DFT results

When an N vacancy near the interface of SiO2 on the polar faces of GaN (3.2 Å into the GaN from interface 2, the N face, (000-1), of GaN against SiO2, at a site bonded to 4 Ga) is calculated with TASK (remark: one site in one model; the same calculation in HSE06 missed its lab check), the Fermi level position above the GaN VBM where the stable charge state changes between +1 and -1 is 2.53 eV. When a Ga vacancy near the interface of pseudomorphic Al0.25Ga0.75N on GaN(0001) (1.6 Å into the Al0.25Ga0.75N from interface 1, the Ga face, (0001), of GaN against Al0.25Ga0.75N, at a site bonded to 4 N) is calculated with HISS (remark: one site in one model; a metastable level in HSE06; a broken-symmetry spin state; the same calculation in HSE06 missed its lab check), the Fermi level position above the GaN VBM where the stable charge state changes between +1 and 0 is 1.42 eV.